Simulation summary

formula; symmetry; system; method; remark; surface energy γ [J/m^2]
In6AgBa; P4/mmm, No. 123; (1 1 1)-oriented surface; r²SCAN; -; 0.6
Fe11Mo6C5; C2/m, No. 12; (0 1 0)-oriented surface; r²SCAN; -; 2.6
Au2Y5; C2/c, No. 15; (2 0 1)-oriented surface; r²SCAN; -; 1.2
OsTh3Te2; Pnma, No. 62; (0 0 1)-oriented surface; r²SCAN; -; 0.7
ZnLi2F4; Imma, No. 74; (0 0 1)-oriented surface; r²SCAN; -; 0.6
Cu2Al; P63/mmc; (21-30) surface; r²SCAN; -; 1.5
Zr3SiC; Cmcm, No. 63; (0 1 1)-oriented surface; r²SCAN; -; 2.0
ZrS3; P2_1/m, No. 11; (0 0 1)-oriented surface; r2SCAN+D4; -; 0.1
Zr3FeN; Cmcm; (011) surface; r²SCAN; -; 1.9
AlGaAg2O4; P-3m1, No. 164; (10-10)-oriented surface; r²SCAN; -; 0.9
SnHgCu2SeS3; Cm, No. 8; (1 0 0)-oriented surface; r²SCAN; -; 0.4
lapieite (NiCuSbS3); -; (1 0 2)-oriented surface, spin-unpolarized; r²SCAN; may be polar; 0.5
La4SnBi2; I-42d; (312) surface; r2SCAN+rVV10; -; 1.0
Ni2Fe7; P-3m1, No. 164; (11-21)-oriented surface; r²SCAN; -; 2.6
NaVO2(SeO4)·H2O; P2_1/c, No. 14; (1 0 0)-oriented surface; r²SCAN; -; 0.2
HfIn2O5; Pnma, No. 62; (1 0 0)-oriented surface; r²SCAN; -; 1.1
Na2SiOS2; Cmc2_1, No. 36; (2 1 0)-oriented surface; r2SCAN+rVV10; -; 0.4
Sn2Te3; R-3m, No. 166; (0001)-oriented surface; r2SCAN+rVV10; -; 0.2
Sn2Zr6O; P4/mnc, No. 128; (0 0 1)-oriented surface; r²SCAN; -; 1.5
ZnSrOSe; P6_3mc, No. 186; (21-30)-oriented surface; r²SCAN; -; 0.6
Ga3SiCN3; P3m1, No. 156; (11-21)-oriented surface; r²SCAN; may be polar; 2.5
AgLaCa2F8; I4/mmm, No. 139; (1 1 2)-oriented surface; r²SCAN; -; 0.5
Co4Fe3Ge; R-3m, No. 166; (11-20)-oriented surface; r²SCAN; -; 2.3
ZnMg2SeS2; Cmc2_1, No. 36; (0 1 0)-oriented surface; r²SCAN; -; 0.5